| crystal | system | functional | remark | thermochemical threshold at 0 K [eV] |
|---|---|---|---|---|
| electron-induced ion-pair dissociation of gaseous LaCl$_{3}$(PH$_{3}$) into PH$_{3}$⁺ and LaCl$_{3}$⁻ | - | r²SCAN-D4//ωB97X-D3(BJ) | not checked against measurements | 8.83 |
| gas-phase ion-pair formation e⁻ + [InH3]2 → InH3⁺ (as loosely held pieces) + InH3⁻ + e⁻ | - | B2GP-PLYP-D3(BJ)//ωB97X-D3(BJ) | not checked against measurements | 10.02 |
| electron-induced fragmentation of a free Zn(NiPr$_{2}$) molecule into a singly charged zinc cation, neutral NiPr$_{2}$ and 2 outgoing electrons | - | ωB97M-V//ωB97X-D3(BJ) | not checked against measurements | 9.88 |
| the gas-phase dissociative ionization e⁻ + Ti(OMe)2 → Ti(OMe)⁺ + OCH3 + 2 e⁻ | - | ωB97M-V//ωB97X-D3(BJ) | not checked against measurements; unsure, as CCSD(T) disagrees | 10.92 |
| the gas-phase ion-pair formation e⁻ + SbO2Br → SbO2⁺ + Br⁻ + e⁻ | - | B2GP-PLYP-D3(BJ)//ωB97X-D3(BJ) | not checked against measurements; a ground state's spin is unsure | 9.16 |
| gas-phase DEA reaction Si$_{2}$F$_{6}$ + e⁻ → SiF$_{3}$SiF$_{2}$⁻ + F | parent molecule: hexafluorodisilane | B2GP-PLYP-D3(BJ)//ωB97X-D3(BJ) | not checked against measurements | 4.31 |
| gas-phase DEA reaction ReO$_{3}$(NH$_{2}$) + e⁻ → ReO$_{2}$(NH$_{2}$)⁻ + O | - | PBE0-D3(BJ)//ωB97X-D3(BJ) | not checked against measurements | 4.30 |
| the gas-phase dissociative electron attachment e⁻ + MoCl2Br2 → MoCl2Br⁻ + Br | - | r²SCAN-D4//ωB97X-D3(BJ) | not checked against measurements | 0.71 |
| gas-phase ion-pair formation e⁻ + InBr3(thf) → InBr2(thf)⁺ + Br⁻ + e⁻ | thf: tetrahydrofuran | r²SCAN-D4//ωB97X-D3(BJ) | not checked against measurements | 6.75 |
| dissociative attachment process e + CFBr → F⁻ + CBr in the gas phase | - | B2GP-PLYP-D3(BJ)//ωB97X-D3(BJ) | not checked against measurements | 1.53 |
| gas-phase dissociative ionization e⁻ + SiBr(NMe2)3 → Si(NMe2)3⁺ + Br + 2 e⁻ | - | B2GP-PLYP-D3(BJ)//ωB97X-D3(BJ) | not checked against measurements | 9.16 |
| gas-phase reaction e + IrI → Ir⁺ + I + 2e | - | B2GP-PLYP-D3(BJ)//ωB97X-D3(BJ) | not checked against measurements; includes a large, rough spin-orbit shift; a ground state's spin is unsure | 11.42 |
| gas-phase dissociative ionization e⁻ + PMe2(OSiMe3) → PMe2⁺ + OSiMe3 + 2 e⁻ | - | B2GP-PLYP-D3(BJ)//ωB97X-D3(BJ) | not checked against measurements | 12.23 |
| the gas-phase dissociative ionization e⁻ + Mo(C4H6)(CO)2 → Mo(CO)2⁺ + 1,3-C4H6 + 2 e⁻ | ligand: butadiene | PBE0-D3(BJ)//ωB97X-D3(BJ) | not checked against measurements | 10.11 |
| gas-phase dissociative electron attachment e⁻ + SnMe3(vinyl) → SnMe3 + C2H3⁻ | - | PBE0-D3(BJ)//ωB97X-D3(BJ) | not checked against measurements | 2.68 |
| gas-phase dissociative ionization e⁻ + RhCp(CO)(PMe3) → Rh(CO)(PMe3)⁺ + Cp + 2 e⁻ | - | B2GP-PLYP-D3(BJ)//ωB97X-D3(BJ) | not checked against measurements | 10.20 |
| gas-phase dissociative electron attachment e⁻ + AlEtCl → AlEt + Cl⁻ | - | PBE0-D3(BJ)//ωB97X-D3(BJ) | not checked against measurements | 0.27 |
| gas-phase dissociative electron attachment e⁻ + Sb(vinyl)2 → Sb(vinyl) + C2H3⁻ | - | ωB97M-V//ωB97X-D3(BJ) | not checked against measurements | 2.02 |
| gas-phase DEA reaction e⁻ + TeH → Te + H⁻ | - | CCSD(T)//ωB97X-D3(BJ) | not checked against measurements | 1.97 |
| the gas-phase ion-pair formation e⁻ + Mo(CO)2(CNMe) → Mo(CO)(CNMe)⁻ + CO⁺ + e⁻ | CNMe: methyl isocyanide | B2GP-PLYP-D3(BJ)//ωB97X-D3(BJ) | not checked against measurements; spin-contaminated | 15.70 |
| gas-phase ion-pair formation e⁻ + YCl2(SMe) → YCl(SMe)⁺ + Cl⁻ + e⁻ | - | r²SCAN-D4//ωB97X-D3(BJ) | not checked against measurements | 7.84 |
| the gas-phase dissociative electron attachment e⁻ + AlF3(OMe2) → AlF2(OMe2)⁻ (as loosely held pieces) + F | - | r²SCAN-D4//ωB97X-D3(BJ) | not checked against measurements | 5.99 |
| the gas-phase dissociative electron attachment e⁻ + CF3CH2OCF2CHF2 → CHF2CF2O⁻ + CF3CH2 | parent molecule: 1,1,2,2-tetrafluoroethyl 2,2,2-trifluoroethyl ether | B2GP-PLYP-D3(BJ)//ωB97X-D3(BJ) | not checked against measurements | -0.45 |
| the gas-phase ion-pair formation e⁻ + nBuNH2 → NH2CH2CH2⁺ (rearranged) + C2H5⁻ + e⁻ | parent molecule: butylamine | ωB97M-V//ωB97X-D3(BJ) | not checked against measurements | 9.14 |